We ran GW (G0W0 from r²SCAN) on monoclinic K4CuAgSbBi (Cm, No. 8) (uniaxial strain ε = +1% along [001]) and found that its computed smallest direct gap is 1.956 eV.

When Ca2Ti2SnO8 (C2/m) is calculated with vdW-DF3-opt1, the computed smallest direct gap is 3.156 eV.

When Rb2KCu3As2 (R-3m) is calculated with HSE06, the computed smallest direct gap is 2.104 eV and the median energy of the optical transitions is 4.380 eV.

When tetragonal hafnium ditelluride (I-42d, No. 122) is calculated with HSE06, the computed smallest direct gap is 1.929 eV.